formula  space group  functional  result
MgGeO$_2$(OH)$_2$  Fdd2  r2SCAN+rVV10  ρ$_{calc}$ 4.39 g/cm3; energy above the lowest-energy combination of other phases 6 meV per atom; cohesive energy 4.65 eV per atom
LiLuMo$_2$O$_8$  C2/m  r2SCANh  formation energy per atom -2.54 eV per atom